DFT results

AlGaCu$_2$S$_4$ in I$\bar{4}$, tetragonal, P$_\text{S}$ center by the study of a defect (r²SCAN, against HSE06's band edges) → defect formation energy (DFE) with E$_F$ at the center of the band gap, under defect-favoring growth conditions 0.68 eV
SnHgAg$_2$Te$_2$S$_2$ in C2, monoclinic, H$_\text{i}$ center by the study of a defect (r²SCAN+rVV10, against HSE06's band edges) → defect formation energy (DFE) with E$_F$ at the center of the band gap, under defect-favoring growth conditions 0.90 eV
calcite-type aluminium orthoborate, Li$_\text{i}$ center by the study of a defect (r²SCAN, against HSE06's band edges) → defect formation energy (DFE) with E$_F$ at the center of the band gap, under defect-favoring growth conditions 3.09 eV, E$_f$(Li_i) at E$_F$ = E$_{VBM}$ + E$_g$/2 with μ_Li at its elemental value 1.14 eV
W$_3$SeS$_5$ in Cc, monoclinic, H$_\text{i}$ center by the study of a defect (r²SCAN+rVV10, against HSE06's band edges) → defect formation energy (DFE) with E$_F$ at the center of the band gap, under defect-favoring growth conditions 2.16 eV
Sr2GaTaO6 in I4/m, K on Sr's site by the study of a defect (r²SCAN, against HSE06's band edges, with one trapped carrier's self-interaction removed) → defect formation energy (DFE) with E$_F$ at the center of the band gap, under defect-favoring growth conditions -0.38 eV
CuTaO3 in R-3c, interstitial H by the study of a defect (r²SCAN, against HSE06's band edges) → defect formation energy (DFE) with E$_F$ at the center of the band gap, under defect-favoring growth conditions 0.94 eV
MgGa$_2$O$_4$ (magnesium gallium oxide) in Imma, orthorhombic, H$_\text{i}$ center by the study of a defect (r²SCAN, against HSE06's band edges) → defect formation energy (DFE) with E$_F$ at the center of the band gap, under defect-favoring growth conditions 0.14 eV
InCsSe$_2$ in C2/c, monoclinic, As$_\text{Se}$ center by the study of a defect (r²SCAN+rVV10, against HSE06's band edges) → defect formation energy (DFE) with E$_F$ at the center of the band gap, under defect-favoring growth conditions 0.97 eV
ordered Ga$_{0.25}$Al$_{0.75}$N in Pmn2$_1$, orthorhombic, Cu$_\text{i}$ center by the study of a defect (r²SCAN, against HSE06's band edges, with one trapped carrier's self-interaction removed) → defect formation energy (DFE) with E$_F$ at the center of the band gap, under defect-favoring growth conditions 4.76 eV, E$_f$(Cu_i) at E$_F$ = E$_{VBM}$ + E$_g$/2 with μ_Cu at its elemental value 4.71 eV
Cs2Te in Pnma, Sb on Te's site by the study of a defect (r²SCAN+rVV10, against HSE06's band edges) → defect formation energy (DFE) with E$_F$ at the center of the band gap, under defect-favoring growth conditions 0.64 eV
Ga$_3$BO$_6$ in Pnma, orthorhombic, H$_\text{i}$ center by the study of a defect (r²SCAN, against HSE06's band edges) → defect formation energy (DFE) with E$_F$ at the center of the band gap, under defect-favoring growth conditions -0.10 eV
KVO$_3$ (potassium vanadium trioxide) in Pbcm, orthorhombic, H$_\text{i}$ center by the study of a defect (r²SCAN, against HSE06's band edges) → defect formation energy (DFE) with E$_F$ at the center of the band gap, under defect-favoring growth conditions 0.10 eV
ScAgBr$_4$ in Cmmm, orthorhombic, Mg$_\text{Sc}$ center by the study of a defect (r²SCAN, against HSE06's band edges) → defect formation energy (DFE) with E$_F$ at the center of the band gap, under defect-favoring growth conditions -0.07 eV
K2NiF4-type dicalcium germanate, Ru$_\text{i}$ center by the study of a defect (r²SCAN, against HSE06's band edges) → defect formation energy (DFE) with E$_F$ at the center of the band gap, under defect-favoring growth conditions 5.62 eV, E$_f$(Ru_i) at E$_F$ = E$_{VBM}$ + E$_g$/2 with μ_Ru at its elemental value 5.62 eV
ordered BSe$_{0.5}$S$_{0.5}$ in Cm, monoclinic, H$_\text{i}$ center by the study of a defect (r²SCAN+rVV10, against HSE06's band edges) → defect formation energy (DFE) with E$_F$ at the center of the band gap, under defect-favoring growth conditions 2.64 eV
ScBa$_3$Sb$_3$ in Cmce, orthorhombic, H$_\text{i}$ center by the study of a defect (r²SCAN+rVV10, against HSE06's band edges) → defect formation energy (DFE) with E$_F$ at the center of the band gap, under defect-favoring growth conditions 1.03 eV
Tl$_8$Ge$_5$O$_{14}$ in R$\bar{3}$c, rhombohedral, H$_\text{i}$ center by the study of a defect (r²SCAN, against HSE06's band edges) → defect formation energy (DFE) with E$_F$ at the center of the band gap, under defect-favoring growth conditions 0.80 eV
PdCs$_4$Te$_2$Cl$_2$ in Cmmm, orthorhombic, H$_\text{i}$ center by the study of a defect (r²SCAN+rVV10, against HSE06's band edges) → defect formation energy (DFE) with E$_F$ at the center of the band gap, under defect-favoring growth conditions 1.71 eV
HgSi2O4 in R-3m, interstitial H by the study of a defect (r²SCAN+rVV10, against HSE06's band edges) → defect formation energy (DFE) with E$_F$ at the center of the band gap, under defect-favoring growth conditions 1.51 eV
Ta$_3$Ga$_3$Pb$_2$Ba$_4$O$_{18}$ in Imm2, orthorhombic, K$_\text{Ba}$ center by the study of a defect (r²SCAN, against HSE06's band edges, with one trapped carrier's self-interaction removed) → defect formation energy (DFE) with E$_F$ at the center of the band gap, under defect-favoring growth conditions -0.44 eV
Mo$_3$HfCl$_{10}$ in C2/m, monoclinic, S$_\text{Cl}$ center by the study of a defect (r²SCAN+rVV10, against HSE06's band edges) → defect formation energy (DFE) with E$_F$ at the center of the band gap, under defect-favoring growth conditions 0.59 eV
Al2BiSb in I-42d, Be on Al's site by the study of a defect (r²SCAN+rVV10, against HSE06's band edges) → defect formation energy (DFE) with E$_F$ at the center of the band gap, under defect-favoring growth conditions 0.48 eV
AgYS$_2$ in R$\bar{3}$m, rhombohedral, P$_\text{S}$ center by the study of a defect (r²SCAN, against HSE06's band edges) → defect formation energy (DFE) with E$_F$ at the center of the band gap, under defect-favoring growth conditions 3.01 eV
Sm$_6$Ge$_2$RuS$_{14}$ in P3, trigonal, H$_\text{i}$ center by the study of a defect (r²SCAN, against HSE06's band edges) → defect formation energy (DFE) with E$_F$ at the center of the band gap, under defect-favoring growth conditions 1.55 eV
Al$_2$HgCu$_2$Te$_5$ in C222, orthorhombic, H$_\text{i}$ center by the study of a defect (r²SCAN+rVV10, against HSE06's band edges) → defect formation energy (DFE) with E$_F$ at the center of the band gap, under defect-favoring growth conditions 1.49 eV
KScS2 in R-3m, P on S's site by the study of a defect (r²SCAN, against HSE06's band edges, with one trapped carrier's self-interaction removed) → defect formation energy (DFE) with E$_F$ at the center of the band gap, under defect-favoring growth conditions 1.19 eV
2H-SiC in P63mc, interstitial Cu by the study of a defect (r²SCAN, against HSE06's band edges, with one trapped carrier's self-interaction removed) → defect formation energy (DFE) with E$_F$ at the center of the band gap, under defect-favoring growth conditions 5.22 eV, E$_f$(Cu_i) at E$_F$ = E$_{VBM}$ + E$_g$/2 with μ_Cu at its elemental value 5.22 eV
OsAs$_4$ in P2$_1$/c, monoclinic, H$_\text{i}$ center by the study of a defect (r²SCAN+rVV10, against HSE06's band edges) → defect formation energy (DFE) with E$_F$ at the center of the band gap, under defect-favoring growth conditions 1.14 eV
ordered In$_{0.5}$Al$_{0.5}$P in I$\bar{4}$2d, tetragonal, Ca$_\text{Al}$ center by the study of a defect (r²SCAN, against HSE06's band edges, with one trapped carrier's self-interaction removed) → defect formation energy (DFE) with E$_F$ at the center of the band gap, under defect-favoring growth conditions 2.02 eV
chalcopyrite BeGeN$_2$, F$_\text{i}$ center by the study of a defect (r²SCAN, against HSE06's band edges) → defect formation energy (DFE) with E$_F$ at the center of the band gap, under defect-favoring growth conditions 6.21 eV, E$_f$(F_i) at E$_F$ = E$_{VBM}$ + E$_g$/2 with μ_F at its elemental value 1.72 eV
InLi$_3$O$_3$ in R$\bar{3}$, rhombohedral, H$_\text{i}$ center by the study of a defect (r²SCAN+rVV10, against HSE06's band edges) → defect formation energy (DFE) with E$_F$ at the center of the band gap, under defect-favoring growth conditions -0.21 eV
AlAuTe$_2$ in I$\bar{4}$2d, tetragonal, H$_\text{i}$ center by the study of a defect (r²SCAN+rVV10, against HSE06's band edges) → defect formation energy (DFE) with E$_F$ at the center of the band gap, under defect-favoring growth conditions 1.49 eV